DFT results

Q: What does ωB97M-V/SMD//B3LYP-D4 give for the aqueous cleavage of the Si-O bond of Si(CH3)-O at a corner of the cage Si4O6, whose other corners bear H (a cluster model of a low-k organosilicate) by water (extra explicit H2O: 3, medium: pure water, path: associative, not the lowest found) (remark: this method missed its lab check)?
A: The ΔG‡ at 25 °C (maximum rise in G from the reactants or any prior minimum) is 93.9 kJ mol⁻¹.

Q: What does ωB97M-V/SMD//B3LYP-D4 give for the aqueous cleavage of the Ti-O bond of Ti(OH)2F-OTi(OH)3 (a cluster model of TiO2) by H3PO4 (3 further explicit waters, etchant at 1 mol/L, an alternative to the lowest path found, a path on which the metal first binds the new group) (remark: this method missed its lab check; rough, as a constrained structure stands in for a saddle; the metal has fewer neighbors than in many solids, so may react far more easily than its film; the metal may hold too few waters; ωB97M-V's barriers on metals are below measured ones; forms with a further bridge, which can be much lower, were left out)?
A: The ΔG‡ at 25 °C (maximum rise in G from the reactants or any prior minimum) is 57.0 kJ mol⁻¹.

Q: What does r²SCAN-D4/SMD//B3LYP-D4 give for the aqueous oxidation of the Si-Si bond of Si(SiH3)(OH)2-SiH3 (a cluster model of silicon) by HO2⁻ (3 further explicit waters, etchant at 1 mol/L, multistep oxidation) (remark: this method missed its lab check)?
A: The ΔG‡ at 25 °C (maximum rise in G from the reactants or any prior minimum) is 34.3 kJ mol⁻¹ and the decadic logarithm of the Eyring–Polanyi rate per bond in s⁻¹ at 25 °C with etchant at 1 mol dm⁻³ is 6.8.

Q: What does ωB97M-V/C-PCM//B3LYP-D4 give for the aqueous cleavage of the Si-O bond of Si(CH3)(OH)2-OSiH3 (a cluster model of a low-k organosilicate) by water (helped by ethylenediamine) (3 further explicit waters, etchant at 1 mol/L, associative path) (remark: this method missed its lab check)?
A: The ΔG‡ at 25 °C (maximum rise in G from the reactants or any prior minimum) is 61.2 kJ mol⁻¹ and the decadic logarithm of the Eyring–Polanyi rate per bond in s⁻¹ at 25 °C with etchant at 1 mol dm⁻³ is 2.1.

Q: What does LC-ωPBE-D3(BJ)/SMD//B3LYP-D4 give for the wet-etch reaction in which aqueous F⁻ breaks the Si-Si bond of silicon modeled as a Si(OH)3-SiH3 cluster (1 M etchant, 2 more waters treated explicitly, associative channel) (remark: this method missed its lab check; B3LYP-D4 and ωB97M-V disagree, so the saddle may be misplaced)?
A: The ΔG‡ at 25 °C (maximum rise in G from the reactants or any prior minimum) is 59.2 kJ mol⁻¹ and the decadic logarithm of the Eyring–Polanyi rate per bond in s⁻¹ at 25 °C with etchant at 1 mol dm⁻³ is 2.4.

Task: estimate the ωB97M-V/C-PCM//B3LYP-D4 result for the aqueous cleavage of the Al-O bond of Al(OH)2(H2O)-OSi(OH)3 (a cluster model of a silicate of Al) by HF2⁻ with NH4⁺ (3 further explicit waters, etchant at 1 mol/L, its parts already together, a path on which the metal first binds the new group) (remark: this method missed its lab check; the metal has fewer neighbors than in many solids, so may react far more easily than its film; the metal may hold too few waters; ωB97M-V's barriers on metals are below measured ones; forms with a further bridge, which can be much lower, were left out).
Answer: ΔG‡ at 25 °C (maximum rise in G from the reactants or any prior minimum) 64.6 kJ mol⁻¹ and decadic logarithm of the Eyring–Polanyi rate per bond in s⁻¹ at 25 °C with the pre-formed etchant complex at 1 mol dm⁻³ 1.5

Q: What does ωB97M-V/C-PCM//B3LYP-D4 give for the aqueous oxidation of the Si-C bond of Si(OH)3-CH2SiH3 (a cluster model of SiC or SiCO) by HO2⁻ (3 additional explicit water molecules, 1 M etchant, stepwise oxidation) (remark: this method missed its lab check; probably too high, as this functional overestimates saddles with a long O-O bond)?
A: The ΔG‡ at 25 °C (maximum rise in G from the reactants or any prior minimum) is 118.6 kJ mol⁻¹ and the decadic logarithm of the Eyring–Polanyi rate per bond in s⁻¹ at 25 °C with etchant at 1 mol dm⁻³ is -8.0.

Q: What does ωB97M-V/SMD//B3LYP-D4 give for F⁻-induced Si–H bond scission in the SiGe model cluster Si(GeH3)F2–H in water (plus 3 explicit H2O, etchant conc. 1 M, proceeding associatively on a path other than the lowest found) (remark: this method missed its lab check; rough, as a constrained structure stands in for a saddle)?
A: The ΔG‡ at 25 °C (maximum rise in G from the reactants or any prior minimum) is 84.1 kJ mol⁻¹.

Task: estimate the LC-ωPBE-D3(BJ)/SMD//B3LYP-D4 result for the reaction of HF with Si(OSiH3)3–OSiH3 (model compound for SiO2) that cleaves the Si–O linkage in aqueous solution (1 M etchant, 3 more waters treated explicitly, associative channel) (remark: this method missed its lab check).
Answer: ΔG‡ at 25 °C (maximum rise in G from the reactants or any prior minimum) 68.8 kJ mol⁻¹ and decadic logarithm of the Eyring–Polanyi rate per bond in s⁻¹ at 25 °C with etchant at 1 mol dm⁻³ 0.7

Task: estimate the ωB97M-V/SMD//B3LYP-D4 result for the aqueous cleavage of the Ge-H bond of GeH(GeH3)2-H (a cluster model of germanium) by H2F3⁻ (3 further explicit waters, etchant at 1 mol/L, direct path with no adduct) (remark: this method missed its lab check; ωB97M-V's barriers for Ge and SiGe are far above those from measured etch rates).
Answer: ΔG‡ at 25 °C (maximum rise in G from the reactants or any prior minimum) 134.6 kJ mol⁻¹, decadic logarithm of the Eyring–Polanyi rate per bond in s⁻¹ at 25 °C with etchant at 1 mol dm⁻³ -10.8 and dilute-limit log k at 25 °C (k = second-order Eyring rate constant per bond in M⁻¹ s⁻¹) -10.8

Q: What does LC-ωPBE-D3(BJ)/SMD//B3LYP-D4 give for Ge–Ge bond scission in the Ge model cluster Ge(GeH3)2(OH)–GeH3 by F⁻(aq) (adduct-free direct pathway, 1 M etchant, 3 added explicit waters) (remark: this method missed its lab check; ωB97M-V's barriers for Ge and SiGe are far above those from measured etch rates)?
A: The ΔG‡ at 25 °C (maximum rise in G from the reactants or any prior minimum) is 143.0 kJ mol⁻¹ and the decadic logarithm of the Eyring–Polanyi rate per bond in s⁻¹ at 25 °C with etchant at 1 mol dm⁻³ is -12.3.

Task: estimate the ωB97M-V/SMD//B3LYP-D4 result for Si–Si backbond cleavage by aqueous HF2⁻ at SiH-Si in the H-terminated Si9 dimer cluster model of Si(100) (adduct-free direct pathway, 1 M etchant, 3 added explicit waters) (remark: this method missed its lab check; a lower path may exist).
Answer: ΔG‡ at 25 °C (maximum rise in G from the reactants or any prior minimum) 108.2 kJ mol⁻¹, decadic logarithm of the Eyring–Polanyi rate per bond in s⁻¹ at 25 °C with etchant at 1 mol dm⁻³ -6.2 and dilute-limit log k at 25 °C (k = second-order Eyring rate constant per bond in M⁻¹ s⁻¹) -6.2